Simulation summary

Task: estimate the r²SCAN+rVV10 result for a shorted capacitor of tetragonal (P4mm) PbZr0.5Ti0.5O3 (001) between Ni-ended NiAl(001) electrodes (17 cation planes thick, ending in (Zr,Ti)O2, ordered alloy, CsCl-type NiAl strained to fit the film, abrupt single-domain model) (remark: not checked against measurements).
Answer: ε$_{zz}$ at the film center (relative to bulk at the same in-plane lattice) -1.1 % and avg. out-of-plane polar cation–anion offset (bulk) 0.42 Å